Simulation summary

Task: estimate the harmonic transition-state theory on RPBE//rev-vdW-DF2 result for N2H4(ads) → 2 NH2(ads) on Rh(111) with 6.0 preadsorbed Cl atoms per nm² (in-plane cell area 1.01 nm²) (remark: the barrier may be too low, as DFT didn't follow the whole path).
Answer: log10 of the forward rate constant in s⁻¹ (200 °C) 7.8, log10 of the forward rate constant in s⁻¹ (300 °C) 9.0, log10 of the forward rate constant in s⁻¹ (400 °C) 9.9 and log10 of the backward rate constant in s⁻¹ (300 °C, per site at unit coverages) 2.9

Task: estimate the harmonic transition-state theory on RPBE//rev-vdW-DF2 result for the decomposition of surface-bound Si2H6 to surface-bound SiH3SiH2 and H on Mo(110) with 8.9 coadsorbed Cl atoms per nm² (in-plane cell area 1.12 nm²) (remark: an adsorbed state may be short-lived; the layer rearranges into a higher form than its reference, and a lower one may exist; the barrier may be far too high, as the top wasn't joined to the reactant; getting through the layer probably has a higher barrier; no saddle, as the path falls straight to the products; the reactant is unbound in this method, so this means little).
Answer: log10 of the forward rate constant in s⁻¹ (200 °C) -5.2, log10 of the forward rate constant in s⁻¹ (300 °C) -2.6 and log10 of the forward rate constant in s⁻¹ (400 °C) -0.7

Q: What does harmonic transition-state theory on rev-vdW-DF2 give for the bond scission of adsorbed CH3C(O)C(CH)CH2 that gives CH2C(CH)C(CH2)O* and H* on ruthenium (10-11) (remark: this method missed its lab check on barriers)?
A: The log10 of the forward rate constant in s⁻¹ (200 °C) is 8.1, the log10 of the forward rate constant in s⁻¹ (300 °C) is 8.9, the log10 of the forward rate constant in s⁻¹ (400 °C) is 9.5 and the log10 of the backward rate constant in s⁻¹ (300 °C, per site at unit coverages) is 6.3.

Q: What does harmonic transition-state theory on r²SCAN+rVV10//rev-vdW-DF2 give for the reaction CCH2CHC* → CCHCHC* + H* on Ir(111) (remark: the same calculation in rev-vdW-DF2 missed its lab check on barriers)?
A: The log10 of the forward rate constant in s⁻¹ (200 °C) is 6.4, the log10 of the forward rate constant in s⁻¹ (300 °C) is 7.6, the log10 of the forward rate constant in s⁻¹ (400 °C) is 8.4 and the log10 of the backward rate constant in s⁻¹ (300 °C, per site at unit coverages) is 4.3.

Task: estimate the harmonic transition-state theory on RPBE//rev-vdW-DF2 result for the reaction RhCl* → Rh* + Cl* on Al/Rh-terminated RhAl(110).
Answer: log10 of the forward rate constant in s⁻¹ (200 °C) 11.4, log10 of the forward rate constant in s⁻¹ (300 °C) 11.6, log10 of the forward rate constant in s⁻¹ (400 °C) 11.7 and log10 of the backward rate constant in s⁻¹ (300 °C, per site at unit coverages) 11.0

Task: estimate the harmonic transition-state theory on r²SCAN+rVV10//rev-vdW-DF2 result for the elementary step Ti(NH)Cl2* → TiCl2* + NH* on TiN(100) with mixed N/Ti termination (remark: the same calculation in rev-vdW-DF2 missed its lab check on barriers; the barrier may be too low, as DFT didn't follow the whole path).
Answer: log10 of the forward rate constant in s⁻¹ (200 °C) -14.7, log10 of the forward rate constant in s⁻¹ (300 °C) -9.9, log10 of the forward rate constant in s⁻¹ (400 °C) -6.6 and log10 of the backward rate constant in s⁻¹ (300 °C, per site at unit coverages) 6.3

Q: What does harmonic transition-state theory on RPBE//rev-vdW-DF2 give for the bond scission of adsorbed CHCHCCHCHC that gives CCHCHCCHC* and H* on nickel (111)?
A: The log10 of the forward rate constant in s⁻¹ (200 °C) is 8.8, the log10 of the forward rate constant in s⁻¹ (300 °C) is 9.7, the log10 of the forward rate constant in s⁻¹ (400 °C) is 10.3 and the log10 of the backward rate constant in s⁻¹ (300 °C, per site at unit coverages) is 8.0.

Task: estimate the harmonic transition-state theory on r²SCAN+rVV10//rev-vdW-DF2 result for SiH2CH3(ads) → CH3(ads) + SiH2(ads) on Si-terminated t-MoSi2(112) (remark: the same calculation in rev-vdW-DF2 missed its lab check on barriers; only an estimate, as no saddle converged).
Answer: log10 of the forward rate constant in s⁻¹ (200 °C) 2.9, log10 of the forward rate constant in s⁻¹ (300 °C) 4.5, log10 of the forward rate constant in s⁻¹ (400 °C) 5.7 and log10 of the backward rate constant in s⁻¹ (300 °C, per site at unit coverages) 0.8